Simulation summary

Q: What does r²SCAN+rVV10 give for CsTlSiS3 (P-1)?
A: The Si–S nearest-neighbor distance is 2.08 angstrom, the Tl–S nearest-neighbor distance is 2.92 angstrom and the Cs–S nearest-neighbor distance is 3.46 angstrom.